compound & space group & case & method & substitution energy [eV] \\
\hline
La$_{3}$GdPt$_{4}$Bi$_{4}$ & P-43m & point defect $\mathrm{Ga_{Pt}}$, 1-in-8 replacement & MACE-MPA-0 (machine-learned potential) & 1.95 \\